Crystal, Symmetry, System, Method, Remark, Result
"amorphous mixed oxide of indium, gallium and zinc in the atomic proportions 1:2:1", -, "In atom (with a share of the trapped electrons; neighbours O at 2.16, 2.34, 2.40 and 2.64 Å; nearest metal Ga at 2.94 Å; 2.52 Å from the defect) at an O vacancy holding one H (charge -1; as H on metal; the missing O was bonded to 1 In and 2 Ga; nearest metals Ga at 1.9 Å, In at 2.5 Å, Ga at 2.7 Å, In at 3.0 Å and In at 3.6 Å)", r²SCAN, "a learned potential made the glass; metals trap two of the electrons, and in HSE06 such forms are almost never as stable as charge +1; includes a lasting rearrangement of the glass", defect-induced increase in the s-electron population of the atom's sphere 0.32
a shorted capacitor of polar (Pca21) ZrO2 (001) between N-ended WN(0001) electrodes, -, "8 cation planes thick, NiAs-type WN strained to fit the film, abrupt single-domain model, polarization counted from cubic fluorite, planes counted from the interface that the polarization points away from", r2SCAN+rVV10, not checked against measurements; the electrode is strained by up to 6.8%; an electrode reconstructed, N(E_F) in cation plane 1 0.0044 per eV per cation; N(E_F) in cation plane 2 0.00017 per eV per cation; N(E_F) in cation plane 3 1.1e-05 per eV per cation; N(E_F) in cation plane 4 1.4e-06 per eV per cation; N(E_F) in cation plane 5 9.5e-06 per eV per cation; N(E_F) in cation plane 6 0.00013 per eV per cation
amorphous SiO2 (low density), -, "one H2O molecule, most favorable site in one cell, center to nearest glass atom 2.45 Å before insertion, shortest contact after insertion 2.06 Å for H–O", PBE0-D3(BJ) on r2SCAN+rVV10 geometries, not checked against measurements; the glass is a bond-switching model, "E_sol (vs. free gas, < 0 if bound) -0.47 eV"
"brookite TiO2(100) (Pbca, free-standing slab, 10 cation layers)", -, "indexing cell: 9.2 × 5.4 × 5.1 Å, adsorbates: none", r2SCAN+rVV10, not checked against measurements; these methods wrongly put other TiO2 phases below rutile, "excess energy over the rutile-type (P42/mnm) bulk crystal 223.4 meV per cation; E_rel of the parent bulk (ref. bulk rutile, P42/mnm) -15.8 meV per cation"
amorphous InGaZnO4 cooled from the melt at 3 K/ps, -, "O atom (neighbours In at 2.05 Å (which has 5 O), In at 2.06 Å (4 O), In at 2.17 Å (5 O); 3.0 Å from the defect) at an O vacancy (charge +2; the missing O was bonded to 2 In, 1 Ga and 1 Zn; nearest metals In at 2.4 Å, In at 2.5 Å, Zn at 2.5 Å, Ga at 2.9 Å and Ga at 3.4 Å)", r2SCAN ΔSCF, "not checked against measurements; a learned potential made the glass; without the cell's charged background, about 0.2 eV higher per unit of positive charge", "E_B(O 1s) − ⟨E_B(O 1s, defect-free film)⟩ 0.12 eV"
"(0001)-cut slab of B4 (wurtzite, P63mc) GaN with 10 cationic layers and vacuum on both sides", -, "(2×2) surface cell, OH⁻ on the positive face and H⁺ on the negative face, 3 of each added per 35 Å²", PBEsol on r2SCAN+rVV10 geometries, not checked against measurements, "surface formation energy (mean of both faces, relative to the crystal and free H2O at 0 K) 0.20 J/m2; total energy referenced to the bulk P63mc wurtzite crystal and isolated H2O molecules (T = 0 K) 21.8 meV per cation; energy of reaction of the pristine film with H2O, per charge pair formed on its faces (negative if exothermic) -4.301 eV"
monoclinic ZrO2 (P21/c) alloyed with Ge at 6.25% of the metal sites, -, "ε_xx = ε_yy = +1% referred to the polar phase's (001) plane, this phase's own lowest-energy orientation, one SQS realization, Zr30Ge2O64", r²SCAN, not checked against measurements, "direction-averaged clamped-strain static permittivity 20.2; out-of-plane static dielectric constant at constant strain, long and twofold axes lying in the film plane 23.0; one third of the trace of the optical dielectric tensor 4.81; smallest principal static relative permittivity, strain-clamped 17.2; intermediate principal component of the static permittivity tensor (clamped) 20.3; largest principal static relative permittivity ε^S 23.0"
clean Cu(111), -, "NH3 adsorbed on a full inhibitor layer of aniline (bound by aniline → C6H6N* + ½ H2; 5.4 per nm²), lateral cell area: 1.48 nm²", rev-vdW-DF2//r2SCAN+rVV10, r2SCAN+rVV10 missed its lab check on layers' densities and losses; the reference surface relaxed to a lower form, E_ads of the molecule (negative = bound) -0.07 eV
Ru, P63/mmc, "(0001) cleavage with S replacing Ru atoms at the fracture plane, sulfur sheet concentration 3.95/nm², equivalent to 1 in every 4 primitive planar cells, neutral supercell, split at an interlayer distance of 2.13 Å", r2SCAN+rVV10 on r2SCAN geometries, not checked against measurements, Griffith work of fracture after relaxation (both fracture surfaces together) 4.98 J/m2
α-TeO2, P41212, interstitial F, DD-RSH-CAM, a lower state may be missing; this method missed its lab check, most positive stable charge state 1 e; lowest stable charge state -1 e
"Si(OH)2F-OSi(OH)3 + NH4⁺/F⁻ (aqueous Si–O cleavage, SiO2 cluster model)", -, "associative reaction path, 1 M etchant as a preformed complex, 3 added explicit waters", LC-ωPBE-D3(BJ)/SMD//B3LYP-D4, this method missed its lab check, activation free energy at 25 °C (largest rise from the reactants or any earlier minimum) 62.1 kJ/mol; log10 of the Eyring rate constant per bond (s⁻¹) at 25 °C and 1 M preassociated etchant 1.9
Sb_Sn point defect in suspended monolayer 1T-SnS2, -, -, HSE06, not checked against measurements, E_f^0 referenced to solid antimony and α-tin 1.28 eV
reaction AlH(Cp)* → Al(Cp)* + H* on Al-terminated Al3Ta(110), -, -, optB88-vdW//rev-vdW-DF2, this method puts whole depositions too far uphill, reaction energy with each species adsorbed separately 0.58 eV
reaction NiCp(NO)(g) + 2 SiH3Cl(g) → NiSi2(s) + 5/2 C2H2(g) + 2 H2(g) + NO(g) + 2 HCl(g), -, -, RPBE//rev-vdW-DF2, "this method missed its lab check, putting depositions too far uphill", "electronic contribution to the reaction energy 6.25 eV; Gibbs reaction energy at 200 °C, all gases at 1 bar each 2.92 eV; Gibbs reaction energy at 300 °C, all gases at 1 bar each 2.30 eV; Gibbs reaction energy at 400 °C, all gases at 1 bar each 1.67 eV"
H-covered Ge(111), -, "reaction SiH3(g) + H* → SiH4(g) (abstraction by a radical) at a surface Ge atom, 1.25 nm² cell", RPBE//r2SCAN+rVV10, not checked against measurements, "overall reaction energy, from separated reactants to separated products -0.93 eV"
"OH-covered monoclinic HfO2(-111) (2.3 terminal OH nm⁻², 2.3 bridging OH nm⁻²)", -, "band of the bend of OH bonded to two Hf (the higher in wavenumber of 2 such; one mode per cell) at the reacting site before the step O-H* + ZnEt2 → O-ZnEt* + C2H6, lateral cell size 1.3 nm²", r2SCAN+rVV10, not checked against measurements, infrared intensity per cell for polarization perpendicular to the surface 0.4 km/mol